Simulation summary

Task: estimate the HSE06@PBE result for GaBO₂S (#46).
Answer: calculated smallest direct gap 3.377 eV